With DFT-PBEsol, we obtain for a neutral Ca-on-Pt antisite in Ca2Pt2Pd2P3 (space group I-4m2) (36-atom cell) (remark: doubtful: it relaxed to a cell whose proportions differ from the given one's by over 8%) a N(E) within ~0.4 eV of E_F of 0.367 states/eV per atom. Calculations on the (0001) surface of Fe (space group R-3m) (13.5 Å film) with DFT-PBEsol yield an E_surf of 3.15 J m-2. In experiments on Fe (Im-3m), the mean surface energy is 2.1 J/m² (generally measured just below the melting point). With DFT-r2SCAN, we obtain for a neutral Hf antisite on the Ir site (11-fold site) in Ir6HfSi4 (space group P-6m2) (calculated in a cell of 33 atoms) a mean outward NN displacement Δr around the defect of 0.045 Å and a maximum host-atom displacement of 0.201 Å. Calculations on Au substituting for In in zinc-blende InAs (space group F-43m) (1 in 16) with DFT-PBEsol (remark: doubtful) yield a substitutional energy of 1.21 eV. Calculations on a neutral Ga vacancy (next to 1 As and 3 P) in Ga6P5As (space group P2) (24-atom cell) with DFT-r2SCAN yield a mean outward NN displacement Δr around the defect of -0.062 Å and a maximum host-atom displacement of 0.182 Å. With SCAN+rVV10, we obtain for SiC2N4 (space group Pn-3m) a median of the optical transition energies of 6.859 eV. With PET-OMat-S (machine-learned potential), we obtain for neutral H at an interstitial site in Bi2MnSe4 (space group I41/amd) (supercell size: 28 atoms, reference: pure elements) an energy of formation of 0.77 eV. With DFT-r2SCAN, we obtain for antiperovskite K3OI a calculated largest energy gap near the Fermi level of 1.665 eV and a calculated occupied-unoccupied gap of 1.665 eV. Calculations on the (010) facet of monoclinic ruthenium tetraphosphide (film thickness 9.3 Å) with DFT-HSE06 yield a calculated bandgap energy of 1.08 eV. In the lab, bulk RuP4 (r, CdP4 type, P21/c) shows a band gap of 0.38 eV (powder, 300 to 500 K, thermal gap, twice the resistivity activation energy, resistivity vs temperature). Calculations on a neutral N vacancy (site 2 of 4) in CaP2N4 (space group Cc) (calculated in a cell of 28 atoms) with BEEF-vdW yield a total magnetization of the cell of 1 Bohr magnetons and a max. atomic spin moment m_s of 0.172 Bohr magnetons. With DFT-PBEsol, we obtain for the (100) facet of Zn5SSe2Te2 (space group I-4m2) (film thickness 6.1 Å) an ionization potential of 5.15 eV. With DFT-HSE06, we obtain for the (110) facet of nickel molybdate (NiMoO4) (space group Cmcm) (film thickness 9.4 Å) an E_vac − E_CBM of 3.30 eV. With DFT-r2SCAN, we obtain for a neutral Ir antisite on the Al site (site 1 of 2) in Al2Ir2Fe2TiZr (space group P-4m2) (supercell size: 32 atoms, reference: pure elements) (remark: doubtful) an energy of formation of 2.22 eV. With DFT-HSE06, we obtain for Mn at the Pd position (site 2 of 4) in Ni2Pd9Te (space group P4/mmm) (sublattice concentration 1/18) a total magnetization of the cell of 13.8 Bohr magnetons and a max. atomic spin moment m_s of 4.377 Bohr magnetons. With DFT-PBEsol, we obtain for Pd2ScY (space group Fm-3m) a B_0 of 110 GPa. Calculations on LaZn3Ge (space group Fmm2) with DFT-PBEsol yield a Debye temperature derived from elastic moduli of 341.2 K.